With DD-r²SCANH with spin-orbit coupling, we obtain for HfTiN2Cl2 (space group P2/m) a calculated energy gap of 2.48 eV.
With r²SCAN+rVV10, we obtain for PbCdSe2 (space group P6_3mc) (treated as non-magnetic) a volume per atom of 29.3 Å³ per atom.
With HSE06, we obtain for CaCu2F8 (space group I422) a calculated direct band gap of 4.00 eV.
With HSEsol, we obtain for Cs2MoCl4 (space group P4/mmm) a net magnetization of 0.00 μB/atom.
With r2SCAN, we obtain for NbPb7Se2 (space group P3m1) a calculated energy gap of 0.00 eV.
Calculations on LiTlF4 (space group I4_1/a) with r²SCAN+U yield a volume per atom of 11.8 Å³ per atom.
With r²SCAN+U, we obtain for MnZrF6 (manganese hexafluorozirconate) (space group P6_3/mmc) a ΔE_f of -3.62 eV atom⁻¹.
With r2SCAN, we obtain for MgMnFeOsO6 (space group R3) a ΔE_f of -1.83 eV atom⁻¹.
Calculations on CsI (cesium iodide) (space group Fm-3m) with HSE06 yield a ΔE_f of -1.70 eV atom⁻¹. In the lab, CsI (Pm-3m) shows a formation enthalpy of -337 kJ/mol (298 K).
Calculations on BaSn(BO3)2 (space group R-3c) with r2SCAN yield a net magnetization of 0.00 μB/atom.
With r2SCAN, we obtain for ZnNiF4 (space group Cmmm) a calculated energy gap of 3.40 eV.
Calculations on CoPt3O4 (space group C2/m) with r²SCAN+U yield a theoretical density of 12.17 g/cc, an E_compound − E_competing phases of 77 meV per atom and a total density of states (TDOS) at E_F of 0.10 per eV per atom.